gas-phase reaction Pb(NH2)4 → Pb(NH2)3 + NH2 by a collision-limit estimate on PBE0-D3(BJ) (remark: not checked against measurements) → upper-bound log10 k(p→∞) at 200 °C, with k in s⁻¹ -2.2, upper-bound log10 k(p→∞) at 300 °C, with k in s⁻¹ 1.4, upper-bound log10 k(p→∞) at 400 °C, with k in s⁻¹ 3.9
clean α-Al2O3(0001), Cl atom (bonded to Si, and to Al of the surface) of intact adsorbed SiMe3Cl, areal coverage of 0.73 per square nanometer by PBEsol ΔSCF on r2SCAN+rVV10 geometries (remark: its lab check passed, but had no case like this; at best metastable, as a reacted form is lower) → Cl 2p3/2 binding energy (referenced to the vacuum level of the adsorbate-free surface, calibrated to one measured line) 205.92 eV
AbbA BccB CaaC polytype of 3-layer GaS, registry given bottom first, anions in caps by HSE06 on r2SCAN+rVV10 geometries (remark: not checked against measurements) → atom-averaged electrostatic potential of layer 2 minus that of layer 1 (counting from the bottom) -0.2 mV, atom-averaged electrostatic potential of layer 3 minus that of layer 2 (counting from the bottom) -13.4 mV
Mo-site-doped 2H-MoS2 (P63/mmc) with an atomic ratio Ta/(Mo + Ta) of 4.17% (7.7×10²⁰ cm⁻³), bulk layered material, ordered neutral dopants, lattice constants fixed at pristine r2SCAN+rVV10 values, SOC neglected by r2SCAN on r2SCAN+rVV10 geometries (remark: not checked against measurements) → ratio of doped to pristine band group velocity at the Fermi level, with supercell folding corrected for 0.96, unfolded-band spectral weight at kF 87 %, Ta character of the band at the Fermi surface 4.8 %, wavefunction weight of the undoped band on the replaced atom at kF 2.9 %